First-principles data

Formula  Space group  Case  Theory  Remark  Result
MnV3Al2B4  Cm  -  LDA  doubtful: it includes the strain energy of another functional's geometry  formation energy -0.6 eV per atom
NiAuCu2In2  P3m1  -  PBEsol  -  elastic constant C33 237.3 GPa; elastic constant C44 34.21 GPa; Poisson's ratio (Hill average) 0.366; longitudinal speed of sound in a polycrystal 4.114 km/s; transverse speed of sound in a polycrystal 1.892 km/s; elastic Debye temperature 257.4 K
Sb4SeTe5  C2/m  ultrathin sheet, 1-layer-thick film  rev-vdW-DF2  -  ionization potential 5.1 eV
HfZrO4  Pmmn  (010) slab, slab thickness = 5.4 Å  HSE06@PBE  -  ionization potential 5.8 eV